Calculated properties

AgGa3As2Se2 (C2), temperature: 300, mass of: Ag, mass: 300.0
functional: Boltzmann equation in r2SCAN, with Ag's mass set to 300
share of κ_lat due to interband phonon tunnelling at 300 K (r2SCAN, Boltzmann equation, mass substitution on one element): 3.00 %
Γ_4ph/Γ_total of heat-carrying phonons at 300 K (r2SCAN, BTE, mass of one element changed): 15.0 %
κ-weighted median phonon MFP at 300 K with mass substitution on one element (Boltzmann transport, r2SCAN meta-GGA): 94.9 nm
κph,a (300 K, r2SCAN BTE, modified mass for one atomic species): 2.95 W m-1 K-1
b-direction κph at 300 K from the Peierls–Boltzmann equation at the r²SCAN level, with one element assigned a different atomic mass: 3.25 W m-1 K-1
phonon thermal conductivity in the c direction at 300 K from the BTE with r2SCAN force constants and one element assigned a different mass: 3.55 W m-1 K-1

wolframite-type MgWO4, temperature: 300, grain: 20, mass of: Mg, mass: 114.8
functional: Boltzmann equation in r2SCAN, with Mg's mass set to 114.8
share of κ_lat due to interband phonon tunnelling at 300 K (r2SCAN, Boltzmann equation, mass substitution on one element): 4.00 %
Γ_4ph/Γ_total of heat-carrying phonons at 300 K (r2SCAN, BTE, mass of one element changed): 5.0 %
κ-weighted median phonon MFP at 300 K with mass substitution on one element (Boltzmann transport, r2SCAN meta-GGA): 26.5 nm
κph,a (300 K, r2SCAN BTE, modified mass for one atomic species): 6.72 W m-1 K-1
b-direction κph at 300 K from the Peierls–Boltzmann equation at the r²SCAN level, with one element assigned a different atomic mass: 4.81 W m-1 K-1
phonon thermal conductivity in the c direction at 300 K from the BTE with r2SCAN force constants and one element assigned a different mass: 10.17 W m-1 K-1

Cu3TaTe4 (copper tantalum telluride) (P-43m), temperature: 300, mass of: Ta, mass: 28.0
functional: Boltzmann equation in r2SCAN, with Ta's mass set to 28
share of κ_lat due to interband phonon tunnelling at 300 K (r2SCAN, Boltzmann equation, mass substitution on one element): 1.12 %
Γ_4ph/Γ_total of heat-carrying phonons at 300 K (r2SCAN, BTE, mass of one element changed): 10.1 %
κ-weighted median phonon MFP at 300 K with mass substitution on one element (Boltzmann transport, r2SCAN meta-GGA): 75.0 nm
κph,a (300 K, r2SCAN BTE, modified mass for one atomic species): 4.88 W m-1 K-1
b-direction κph at 300 K from the Peierls–Boltzmann equation at the r²SCAN level, with one element assigned a different atomic mass: 4.88 W m-1 K-1
phonon thermal conductivity in the c direction at 300 K from the BTE with r2SCAN force constants and one element assigned a different mass: 4.88 W m-1 K-1

ordered Cd0.25Zn0.75S (I-42m), temperature: 300, mass of: Cd, mass: 65.4
functional: Boltzmann equation in r2SCAN, with Cd's mass set to 65.4
share of κ_lat due to interband phonon tunnelling at 300 K (r2SCAN, Boltzmann equation, mass substitution on one element): 1.05 %
Γ_4ph/Γ_total of heat-carrying phonons at 300 K (r2SCAN, BTE, mass of one element changed): 19.8 %
κ-weighted median phonon MFP at 300 K with mass substitution on one element (Boltzmann transport, r2SCAN meta-GGA): 254.8 nm
κph,a (300 K, r2SCAN BTE, modified mass for one atomic species): 20.99 W m-1 K-1
b-direction κph at 300 K from the Peierls–Boltzmann equation at the r²SCAN level, with one element assigned a different atomic mass: 20.99 W m-1 K-1
phonon thermal conductivity in the c direction at 300 K from the BTE with r2SCAN force constants and one element assigned a different mass: 20.47 W m-1 K-1

Zr3SnO8 (zirconium tin oxide) (P1), temperature: 300, grain: 20, mass of: Sn, mass: 91.2
functional: Boltzmann equation in r2SCAN, with Sn's mass set to 91.2
share of κ_lat due to interband phonon tunnelling at 300 K (r2SCAN, Boltzmann equation, mass substitution on one element): 6.44 %
Γ_4ph/Γ_total of heat-carrying phonons at 300 K (r2SCAN, BTE, mass of one element changed): 3.6 %
κ-weighted median phonon MFP at 300 K with mass substitution on one element (Boltzmann transport, r2SCAN meta-GGA): 32.1 nm
κph,a (300 K, r2SCAN BTE, modified mass for one atomic species): 7.16 W m-1 K-1
b-direction κph at 300 K from the Peierls–Boltzmann equation at the r²SCAN level, with one element assigned a different atomic mass: 6.60 W m-1 K-1
phonon thermal conductivity in the c direction at 300 K from the BTE with r2SCAN force constants and one element assigned a different mass: 6.08 W m-1 K-1

GeSiTe3 (R3), temperature: 300, mass of: Te, mass: 8.0
functional: Boltzmann equation in r2SCAN+rVV10, with Te's mass set to 8
share of κ_lat due to interband phonon tunnelling at 300 K (r2SCAN, Boltzmann equation, mass substitution on one element): 5.00 %
Γ_4ph/Γ_total of heat-carrying phonons at 300 K (r2SCAN, BTE, mass of one element changed): 11.0 %
κ-weighted median phonon MFP at 300 K with mass substitution on one element (Boltzmann transport, r2SCAN meta-GGA): 58.0 nm
κph,a (300 K, r2SCAN BTE, modified mass for one atomic species): 2.71 W m-1 K-1
b-direction κph at 300 K from the Peierls–Boltzmann equation at the r²SCAN level, with one element assigned a different atomic mass: 2.71 W m-1 K-1
phonon thermal conductivity in the c direction at 300 K from the BTE with r2SCAN force constants and one element assigned a different mass: 1.31 W m-1 K-1

AgMg2GaS4 (silver magnesium gallium sulfide) (Pmn2_1), temperature: 300, mass of: Ag, mass: 300.0
functional: Boltzmann equation in r2SCAN, with Ag's mass set to 300
share of κ_lat due to interband phonon tunnelling at 300 K (r2SCAN, Boltzmann equation, mass substitution on one element): 6.69 %
Γ_4ph/Γ_total of heat-carrying phonons at 300 K (r2SCAN, BTE, mass of one element changed): 21.2 %
κ-weighted median phonon MFP at 300 K with mass substitution on one element (Boltzmann transport, r2SCAN meta-GGA): 25.5 nm
κph,a (300 K, r2SCAN BTE, modified mass for one atomic species): 2.60 W m-1 K-1
b-direction κph at 300 K from the Peierls–Boltzmann equation at the r²SCAN level, with one element assigned a different atomic mass: 2.18 W m-1 K-1
phonon thermal conductivity in the c direction at 300 K from the BTE with r2SCAN force constants and one element assigned a different mass: 2.53 W m-1 K-1

MgCd2ZnS4 (I-4), temperature: 300, mass of: S, mass: 79.0
functional: Boltzmann equation in r2SCAN+rVV10, with S's mass set to 79
share of κ_lat due to interband phonon tunnelling at 300 K (r2SCAN, Boltzmann equation, mass substitution on one element): 1.40 %
Γ_4ph/Γ_total of heat-carrying phonons at 300 K (r2SCAN, BTE, mass of one element changed): 15.4 %
κ-weighted median phonon MFP at 300 K with mass substitution on one element (Boltzmann transport, r2SCAN meta-GGA): 130.7 nm
κph,a (300 K, r2SCAN BTE, modified mass for one atomic species): 6.76 W m-1 K-1
b-direction κph at 300 K from the Peierls–Boltzmann equation at the r²SCAN level, with one element assigned a different atomic mass: 6.76 W m-1 K-1
phonon thermal conductivity in the c direction at 300 K from the BTE with r2SCAN force constants and one element assigned a different mass: 6.21 W m-1 K-1

HgGa4Sb4Te (Cm), temperature: 300, mass of: Hg, mass: 69.7
functional: Boltzmann equation in r2SCAN+rVV10, with Hg's mass set to 69.7
share of κ_lat due to interband phonon tunnelling at 300 K (r2SCAN, Boltzmann equation, mass substitution on one element): 2.00 %
Γ_4ph/Γ_total of heat-carrying phonons at 300 K (r2SCAN, BTE, mass of one element changed): 26.0 %
κ-weighted median phonon MFP at 300 K with mass substitution on one element (Boltzmann transport, r2SCAN meta-GGA): 72.3 nm
κph,a (300 K, r2SCAN BTE, modified mass for one atomic species): 4.80 W m-1 K-1
b-direction κph at 300 K from the Peierls–Boltzmann equation at the r²SCAN level, with one element assigned a different atomic mass: 6.39 W m-1 K-1
phonon thermal conductivity in the c direction at 300 K from the BTE with r2SCAN force constants and one element assigned a different mass: 4.72 W m-1 K-1

CdSiSb2 (I-42d), temperature: 300, mass of: Cd, mass: 65.4
functional: Boltzmann equation in r2SCAN+rVV10, with Cd's mass set to 65.4
share of κ_lat due to interband phonon tunnelling at 300 K (r2SCAN, Boltzmann equation, mass substitution on one element): 1.24 %
Γ_4ph/Γ_total of heat-carrying phonons at 300 K (r2SCAN, BTE, mass of one element changed): 22.0 %
κ-weighted median phonon MFP at 300 K with mass substitution on one element (Boltzmann transport, r2SCAN meta-GGA): 200.5 nm
κph,a (300 K, r2SCAN BTE, modified mass for one atomic species): 8.32 W m-1 K-1
b-direction κph at 300 K from the Peierls–Boltzmann equation at the r²SCAN level, with one element assigned a different atomic mass: 8.32 W m-1 K-1
phonon thermal conductivity in the c direction at 300 K from the BTE with r2SCAN force constants and one element assigned a different mass: 7.53 W m-1 K-1

ordered BeSn0.5Si0.5Sb2 (I-4), temperature: 300, mass of: Sb, mass: 74.9
functional: Boltzmann equation in r2SCAN, with Sb's mass set to 74.9
share of κ_lat due to interband phonon tunnelling at 300 K (r2SCAN, Boltzmann equation, mass substitution on one element): 0.16 %
Γ_4ph/Γ_total of heat-carrying phonons at 300 K (r2SCAN, BTE, mass of one element changed): 7.8 %
κ-weighted median phonon MFP at 300 K with mass substitution on one element (Boltzmann transport, r2SCAN meta-GGA): 310.3 nm
κph,a (300 K, r2SCAN BTE, modified mass for one atomic species): 27.80 W m-1 K-1
b-direction κph at 300 K from the Peierls–Boltzmann equation at the r²SCAN level, with one element assigned a different atomic mass: 27.80 W m-1 K-1
phonon thermal conductivity in the c direction at 300 K from the BTE with r2SCAN force constants and one element assigned a different mass: 20.54 W m-1 K-1

ilmenite-type MgGeO3 (R-3), temperature: 300, mass of: Mg, mass: 6.9
functional: Boltzmann equation in r2SCAN, with Mg's mass set to 6.9
share of κ_lat due to interband phonon tunnelling at 300 K (r2SCAN, Boltzmann equation, mass substitution on one element): 2.16 %
Γ_4ph/Γ_total of heat-carrying phonons at 300 K (r2SCAN, BTE, mass of one element changed): 2.4 %
κ-weighted median phonon MFP at 300 K with mass substitution on one element (Boltzmann transport, r2SCAN meta-GGA): 98.6 nm
κph,a (300 K, r2SCAN BTE, modified mass for one atomic species): 22.54 W m-1 K-1
b-direction κph at 300 K from the Peierls–Boltzmann equation at the r²SCAN level, with one element assigned a different atomic mass: 22.54 W m-1 K-1
phonon thermal conductivity in the c direction at 300 K from the BTE with r2SCAN force constants and one element assigned a different mass: 17.54 W m-1 K-1

ScInS3 (scandium indium sulfide) (Cmc2_1), temperature: 300, mass of: In, mass: 45.0
functional: Boltzmann equation in r2SCAN+rVV10, with In's mass set to 45
share of κ_lat due to interband phonon tunnelling at 300 K (r2SCAN, Boltzmann equation, mass substitution on one element): 2.46 %
Γ_4ph/Γ_total of heat-carrying phonons at 300 K (r2SCAN, BTE, mass of one element changed): 11.7 %
κ-weighted median phonon MFP at 300 K with mass substitution on one element (Boltzmann transport, r2SCAN meta-GGA): 57.0 nm
κph,a (300 K, r2SCAN BTE, modified mass for one atomic species): 8.60 W m-1 K-1
b-direction κph at 300 K from the Peierls–Boltzmann equation at the r²SCAN level, with one element assigned a different atomic mass: 1.41 W m-1 K-1
phonon thermal conductivity in the c direction at 300 K from the BTE with r2SCAN force constants and one element assigned a different mass: 6.54 W m-1 K-1

Lu6UO12 (R-3), temperature: 300, grain: 20, mass of: U, mass: 183.8
functional: Boltzmann equation in r2SCAN, with U's mass set to 183.8
share of κ_lat due to interband phonon tunnelling at 300 K (r2SCAN, Boltzmann equation, mass substitution on one element): 9.37 %
Γ_4ph/Γ_total of heat-carrying phonons at 300 K (r2SCAN, BTE, mass of one element changed): 19.6 %
κ-weighted median phonon MFP at 300 K with mass substitution on one element (Boltzmann transport, r2SCAN meta-GGA): 61.7 nm
κph,a (300 K, r2SCAN BTE, modified mass for one atomic species): 4.33 W m-1 K-1
b-direction κph at 300 K from the Peierls–Boltzmann equation at the r²SCAN level, with one element assigned a different atomic mass: 4.33 W m-1 K-1
phonon thermal conductivity in the c direction at 300 K from the BTE with r2SCAN force constants and one element assigned a different mass: 5.78 W m-1 K-1

Na2Te (Fm-3m), temperature: 300, mass of: Te, mass: 26.6
functional: Boltzmann equation in r2SCAN, with Te's mass set to 26.6
share of κ_lat due to interband phonon tunnelling at 300 K (r2SCAN, Boltzmann equation, mass substitution on one element): 2.25 %
Γ_4ph/Γ_total of heat-carrying phonons at 300 K (r2SCAN, BTE, mass of one element changed): 16.4 %
κ-weighted median phonon MFP at 300 K with mass substitution on one element (Boltzmann transport, r2SCAN meta-GGA): 19.8 nm
κph,a (300 K, r2SCAN BTE, modified mass for one atomic species): 4.77 W m-1 K-1
b-direction κph at 300 K from the Peierls–Boltzmann equation at the r²SCAN level, with one element assigned a different atomic mass: 4.77 W m-1 K-1
phonon thermal conductivity in the c direction at 300 K from the BTE with r2SCAN force constants and one element assigned a different mass: 4.77 W m-1 K-1

Na3Zn2SbO6 (C2/m), temperature: 300, mass of: Na, mass: 6.9
functional: Boltzmann equation in r2SCAN, with Na's mass set to 6.9
share of κ_lat due to interband phonon tunnelling at 300 K (r2SCAN, Boltzmann equation, mass substitution on one element): 9.86 %
Γ_4ph/Γ_total of heat-carrying phonons at 300 K (r2SCAN, BTE, mass of one element changed): 6.7 %
κ-weighted median phonon MFP at 300 K with mass substitution on one element (Boltzmann transport, r2SCAN meta-GGA): 23.3 nm
κph,a (300 K, r2SCAN BTE, modified mass for one atomic species): 6.23 W m-1 K-1
b-direction κph at 300 K from the Peierls–Boltzmann equation at the r²SCAN level, with one element assigned a different atomic mass: 5.94 W m-1 K-1
phonon thermal conductivity in the c direction at 300 K from the BTE with r2SCAN force constants and one element assigned a different mass: 4.56 W m-1 K-1

Cs2Ag2ZrSe4 (cesium silver zirconium selenide) (C222), temperature: 300, mass of: Cs, mass: 23.0
functional: Boltzmann equation in r2SCAN+rVV10, with Cs's mass set to 23
share of κ_lat due to interband phonon tunnelling at 300 K (r2SCAN, Boltzmann equation, mass substitution on one element): 9.34 %
Γ_4ph/Γ_total of heat-carrying phonons at 300 K (r2SCAN, BTE, mass of one element changed): 11.8 %
κ-weighted median phonon MFP at 300 K with mass substitution on one element (Boltzmann transport, r2SCAN meta-GGA): 15.7 nm
κph,a (300 K, r2SCAN BTE, modified mass for one atomic species): 1.13 W m-1 K-1
b-direction κph at 300 K from the Peierls–Boltzmann equation at the r²SCAN level, with one element assigned a different atomic mass: 0.58 W m-1 K-1
phonon thermal conductivity in the c direction at 300 K from the BTE with r2SCAN force constants and one element assigned a different mass: 1.07 W m-1 K-1

SrSiTeO6 (P312), temperature: 300, mass of: Sr, mass: 40.1
functional: Boltzmann equation in r2SCAN, with Sr's mass set to 40.1
share of κ_lat due to interband phonon tunnelling at 300 K (r2SCAN, Boltzmann equation, mass substitution on one element): 1.38 %
Γ_4ph/Γ_total of heat-carrying phonons at 300 K (r2SCAN, BTE, mass of one element changed): 3.0 %
κ-weighted median phonon MFP at 300 K with mass substitution on one element (Boltzmann transport, r2SCAN meta-GGA): 43.6 nm
κph,a (300 K, r2SCAN BTE, modified mass for one atomic species): 15.65 W m-1 K-1
b-direction κph at 300 K from the Peierls–Boltzmann equation at the r²SCAN level, with one element assigned a different atomic mass: 15.65 W m-1 K-1
phonon thermal conductivity in the c direction at 300 K from the BTE with r2SCAN force constants and one element assigned a different mass: 6.03 W m-1 K-1

CdSnAsP (I212121), temperature: 300, mass of: Cd, mass: 76.7
functional: Boltzmann equation in r2SCAN, with Cd's mass set to 76.7
share of κ_lat due to interband phonon tunnelling at 300 K (r2SCAN, Boltzmann equation, mass substitution on one element): 0.62 %
Γ_4ph/Γ_total of heat-carrying phonons at 300 K (r2SCAN, BTE, mass of one element changed): 16.7 %
κ-weighted median phonon MFP at 300 K with mass substitution on one element (Boltzmann transport, r2SCAN meta-GGA): 404.2 nm
κph,a (300 K, r2SCAN BTE, modified mass for one atomic species): 12.65 W m-1 K-1
b-direction κph at 300 K from the Peierls–Boltzmann equation at the r²SCAN level, with one element assigned a different atomic mass: 13.83 W m-1 K-1
phonon thermal conductivity in the c direction at 300 K from the BTE with r2SCAN force constants and one element assigned a different mass: 13.20 W m-1 K-1

wurtzite MgSe (P63mc), temperature: 300, mass of: Se, mass: 32.0
functional: Boltzmann equation in r2SCAN, with Se's mass set to 32
share of κ_lat due to interband phonon tunnelling at 300 K (r2SCAN, Boltzmann equation, mass substitution on one element): 0.26 %
Γ_4ph/Γ_total of heat-carrying phonons at 300 K (r2SCAN, BTE, mass of one element changed): 15.4 %
κ-weighted median phonon MFP at 300 K with mass substitution on one element (Boltzmann transport, r2SCAN meta-GGA): 82.0 nm
κph,a (300 K, r2SCAN BTE, modified mass for one atomic species): 28.82 W m-1 K-1
b-direction κph at 300 K from the Peierls–Boltzmann equation at the r²SCAN level, with one element assigned a different atomic mass: 28.82 W m-1 K-1
phonon thermal conductivity in the c direction at 300 K from the BTE with r2SCAN force constants and one element assigned a different mass: 29.90 W m-1 K-1

ZnGaPS (R3m), temperature: 300, mass of: S, mass: 19.0
functional: Boltzmann equation in r2SCAN, with S's mass set to 19
share of κ_lat due to interband phonon tunnelling at 300 K (r2SCAN, Boltzmann equation, mass substitution on one element): 0.00 %
Γ_4ph/Γ_total of heat-carrying phonons at 300 K (r2SCAN, BTE, mass of one element changed): 10.0 %
κ-weighted median phonon MFP at 300 K with mass substitution on one element (Boltzmann transport, r2SCAN meta-GGA): 295.3 nm
κph,a (300 K, r2SCAN BTE, modified mass for one atomic species): 34.10 W m-1 K-1
b-direction κph at 300 K from the Peierls–Boltzmann equation at the r²SCAN level, with one element assigned a different atomic mass: 34.10 W m-1 K-1
phonon thermal conductivity in the c direction at 300 K from the BTE with r2SCAN force constants and one element assigned a different mass: 32.41 W m-1 K-1

Ba2Sc2O5 (barium scandium oxide) (Pbam), temperature: 300, mass of: Ba, mass: 226.0
functional: Boltzmann equation in r2SCAN, with Ba's mass set to 226
share of κ_lat due to interband phonon tunnelling at 300 K (r2SCAN, Boltzmann equation, mass substitution on one element): 10.14 %
Γ_4ph/Γ_total of heat-carrying phonons at 300 K (r2SCAN, BTE, mass of one element changed): 6.0 %
κ-weighted median phonon MFP at 300 K with mass substitution on one element (Boltzmann transport, r2SCAN meta-GGA): 46.4 nm
κph,a (300 K, r2SCAN BTE, modified mass for one atomic species): 4.95 W m-1 K-1
b-direction κph at 300 K from the Peierls–Boltzmann equation at the r²SCAN level, with one element assigned a different atomic mass: 3.87 W m-1 K-1
phonon thermal conductivity in the c direction at 300 K from the BTE with r2SCAN force constants and one element assigned a different mass: 4.06 W m-1 K-1

B6P (R-3m), temperature: 300, mass of: P, mass: 74.9
functional: Boltzmann equation in r2SCAN, with P's mass set to 74.9
share of κ_lat due to interband phonon tunnelling at 300 K (r2SCAN, Boltzmann equation, mass substitution on one element): 0.19 %
Γ_4ph/Γ_total of heat-carrying phonons at 300 K (r2SCAN, BTE, mass of one element changed): 1.1 %
κ-weighted median phonon MFP at 300 K with mass substitution on one element (Boltzmann transport, r2SCAN meta-GGA): 648.3 nm
κph,a (300 K, r2SCAN BTE, modified mass for one atomic species): 173.17 W m-1 K-1
b-direction κph at 300 K from the Peierls–Boltzmann equation at the r²SCAN level, with one element assigned a different atomic mass: 173.17 W m-1 K-1
phonon thermal conductivity in the c direction at 300 K from the BTE with r2SCAN force constants and one element assigned a different mass: 153.29 W m-1 K-1

Ru2Si3 (ruthenium silicide) (Pbcn), temperature: 300, mass of: Si, mass: 72.6
functional: Boltzmann equation in r2SCAN, with Si's mass set to 72.6
share of κ_lat due to interband phonon tunnelling at 300 K (r2SCAN, Boltzmann equation, mass substitution on one element): 33.74 %
Γ_4ph/Γ_total of heat-carrying phonons at 300 K (r2SCAN, BTE, mass of one element changed): 13.5 %
κ-weighted median phonon MFP at 300 K with mass substitution on one element (Boltzmann transport, r2SCAN meta-GGA): 4.1 nm
κph,a (300 K, r2SCAN BTE, modified mass for one atomic species): 1.53 W m-1 K-1
b-direction κph at 300 K from the Peierls–Boltzmann equation at the r²SCAN level, with one element assigned a different atomic mass: 1.82 W m-1 K-1
phonon thermal conductivity in the c direction at 300 K from the BTE with r2SCAN force constants and one element assigned a different mass: 2.26 W m-1 K-1

In3AsSe6 (P-1), temperature: 300, grain: 20, mass of: Se, mass: 127.6
functional: Boltzmann equation in r2SCAN+rVV10, with Se's mass set to 127.6
share of κ_lat due to interband phonon tunnelling at 300 K (r2SCAN, Boltzmann equation, mass substitution on one element): 19.99 %
Γ_4ph/Γ_total of heat-carrying phonons at 300 K (r2SCAN, BTE, mass of one element changed): 9.5 %
κ-weighted median phonon MFP at 300 K with mass substitution on one element (Boltzmann transport, r2SCAN meta-GGA): 10.7 nm
κph,a (300 K, r2SCAN BTE, modified mass for one atomic species): 1.17 W m-1 K-1
b-direction κph at 300 K from the Peierls–Boltzmann equation at the r²SCAN level, with one element assigned a different atomic mass: 0.76 W m-1 K-1
phonon thermal conductivity in the c direction at 300 K from the BTE with r2SCAN force constants and one element assigned a different mass: 0.55 W m-1 K-1

antifluorite Mg2C, temperature: 300, mass of: C, mass: 28.1
functional: Boltzmann equation in r2SCAN, with C's mass set to 28.1
share of κ_lat due to interband phonon tunnelling at 300 K (r2SCAN, Boltzmann equation, mass substitution on one element): 5.13 %
Γ_4ph/Γ_total of heat-carrying phonons at 300 K (r2SCAN, BTE, mass of one element changed): 6.1 %
κ-weighted median phonon MFP at 300 K with mass substitution on one element (Boltzmann transport, r2SCAN meta-GGA): 9.4 nm
κph,a (300 K, r2SCAN BTE, modified mass for one atomic species): 16.37 W m-1 K-1
b-direction κph at 300 K from the Peierls–Boltzmann equation at the r²SCAN level, with one element assigned a different atomic mass: 16.37 W m-1 K-1
phonon thermal conductivity in the c direction at 300 K from the BTE with r2SCAN force constants and one element assigned a different mass: 16.37 W m-1 K-1

Li2PtO2 (lithium platinum oxide) (Immm), temperature: 300, mass of: Li, mass: 39.1
functional: Boltzmann equation in r2SCAN, with Li's mass set to 39.1
share of κ_lat due to interband phonon tunnelling at 300 K (r2SCAN, Boltzmann equation, mass substitution on one element): 2.66 %
Γ_4ph/Γ_total of heat-carrying phonons at 300 K (r2SCAN, BTE, mass of one element changed): 22.1 %
κ-weighted median phonon MFP at 300 K with mass substitution on one element (Boltzmann transport, r2SCAN meta-GGA): 15.4 nm
κph,a (300 K, r2SCAN BTE, modified mass for one atomic species): 13.53 W m-1 K-1
b-direction κph at 300 K from the Peierls–Boltzmann equation at the r²SCAN level, with one element assigned a different atomic mass: 6.60 W m-1 K-1
phonon thermal conductivity in the c direction at 300 K from the BTE with r2SCAN force constants and one element assigned a different mass: 5.55 W m-1 K-1

CuBe2GaTe4 (copper beryllium gallium telluride) (I-42m), temperature: 300, mass of: Be, mass: 112.4
functional: Boltzmann equation in r2SCAN+rVV10, with Be's mass set to 112.4
share of κ_lat due to interband phonon tunnelling at 300 K (r2SCAN, Boltzmann equation, mass substitution on one element): 0.68 %
Γ_4ph/Γ_total of heat-carrying phonons at 300 K (r2SCAN, BTE, mass of one element changed): 10.2 %
κ-weighted median phonon MFP at 300 K with mass substitution on one element (Boltzmann transport, r2SCAN meta-GGA): 125.2 nm
κph,a (300 K, r2SCAN BTE, modified mass for one atomic species): 14.17 W m-1 K-1
b-direction κph at 300 K from the Peierls–Boltzmann equation at the r²SCAN level, with one element assigned a different atomic mass: 14.17 W m-1 K-1
phonon thermal conductivity in the c direction at 300 K from the BTE with r2SCAN force constants and one element assigned a different mass: 12.77 W m-1 K-1

OsSbSe (P2_1/c), temperature: 300, mass of: Os, mass: 102.9
functional: Boltzmann equation in r2SCAN+rVV10, with Os's mass set to 102.9
share of κ_lat due to interband phonon tunnelling at 300 K (r2SCAN, Boltzmann equation, mass substitution on one element): 0.38 %
Γ_4ph/Γ_total of heat-carrying phonons at 300 K (r2SCAN, BTE, mass of one element changed): 2.2 %
κ-weighted median phonon MFP at 300 K with mass substitution on one element (Boltzmann transport, r2SCAN meta-GGA): 100.2 nm
κph,a (300 K, r2SCAN BTE, modified mass for one atomic species): 24.74 W m-1 K-1
b-direction κph at 300 K from the Peierls–Boltzmann equation at the r²SCAN level, with one element assigned a different atomic mass: 23.35 W m-1 K-1
phonon thermal conductivity in the c direction at 300 K from the BTE with r2SCAN force constants and one element assigned a different mass: 24.15 W m-1 K-1

ordered AgIn0.5Ga0.5S2 (I-42m), temperature: 300, mass of: S, mass: 79.0
functional: Boltzmann equation in r2SCAN, with S's mass set to 79
share of κ_lat due to interband phonon tunnelling at 300 K (r2SCAN, Boltzmann equation, mass substitution on one element): 14.95 %
Γ_4ph/Γ_total of heat-carrying phonons at 300 K (r2SCAN, BTE, mass of one element changed): 31.4 %
κ-weighted median phonon MFP at 300 K with mass substitution on one element (Boltzmann transport, r2SCAN meta-GGA): 7.8 nm
κph,a (300 K, r2SCAN BTE, modified mass for one atomic species): 1.20 W m-1 K-1
b-direction κph at 300 K from the Peierls–Boltzmann equation at the r²SCAN level, with one element assigned a different atomic mass: 1.20 W m-1 K-1
phonon thermal conductivity in the c direction at 300 K from the BTE with r2SCAN force constants and one element assigned a different mass: 0.77 W m-1 K-1

NaGe3P3 (Pmc21), temperature: 300, mass of: P, mass: 74.9
functional: Boltzmann equation in r2SCAN, with P's mass set to 74.9
share of κ_lat due to interband phonon tunnelling at 300 K (r2SCAN, Boltzmann equation, mass substitution on one element): 2.46 %
Γ_4ph/Γ_total of heat-carrying phonons at 300 K (r2SCAN, BTE, mass of one element changed): 10.3 %
κ-weighted median phonon MFP at 300 K with mass substitution on one element (Boltzmann transport, r2SCAN meta-GGA): 27.9 nm
κph,a (300 K, r2SCAN BTE, modified mass for one atomic species): 9.18 W m-1 K-1
b-direction κph at 300 K from the Peierls–Boltzmann equation at the r²SCAN level, with one element assigned a different atomic mass: 0.70 W m-1 K-1
phonon thermal conductivity in the c direction at 300 K from the BTE with r2SCAN force constants and one element assigned a different mass: 1.83 W m-1 K-1

PtSe (platinum selenide) (P4_2/mmc), temperature: 300, mass of: Se, mass: 32.1
functional: Boltzmann equation in r2SCAN, with Se's mass set to 32.1
share of κ_lat due to interband phonon tunnelling at 300 K (r2SCAN, Boltzmann equation, mass substitution on one element): 0.13 %
Γ_4ph/Γ_total of heat-carrying phonons at 300 K (r2SCAN, BTE, mass of one element changed): 9.5 %
κ-weighted median phonon MFP at 300 K with mass substitution on one element (Boltzmann transport, r2SCAN meta-GGA): 161.3 nm
κph,a (300 K, r2SCAN BTE, modified mass for one atomic species): 52.42 W m-1 K-1
b-direction κph at 300 K from the Peierls–Boltzmann equation at the r²SCAN level, with one element assigned a different atomic mass: 52.42 W m-1 K-1
phonon thermal conductivity in the c direction at 300 K from the BTE with r2SCAN force constants and one element assigned a different mass: 48.57 W m-1 K-1